DFT results

Within r2SCAN meta-GGA, ordered GaP<sub>0.5</sub>Sb<sub>0.5</sub> in No. 160 (pressure: 2 GPa) (remark: doubtful) is found to have a mean density of states in a window of roughly ±0.2 eV centred on E<sub>F</sub> of 0.016 states/eV per atom.
Within DFT (PBEsol), Ir<sub>4</sub>Mn<sub>3</sub>Al in No. 229 is found to have a mean density of states in a window of roughly ±0.2 eV centred on E<sub>F</sub> of 0.650 states/eV per atom, a spin polarization P close to the Fermi level of 89.12 %, a G<sub>H</sub> of 88.67 GPa, an aggregate Young's modulus Y (VRH) of 238.1 GPa, an elastic stiffness constant C<sub>11</sub> of 297.5 GPa and an elastic stiffness constant C<sub>12</sub> of 230.2 GPa.
Within DFT-LDA, HfTe<sub>2</sub> (hafnium(IV) telluride) in No. 164 (pressure: 2 GPa) is found to have a mean density of states in a window of roughly ±0.2 eV centred on E<sub>F</sub> of 0.313 states/eV per atom and an average electron speed at the Fermi level of 6.014 10⁵ m/s.
Within LAK, PtSn<sub>4</sub> in No. 68 (remark: doubtful) is found to have a mean density of states in a window of roughly ±0.2 eV centred on E<sub>F</sub> of 0.271 states/eV per atom.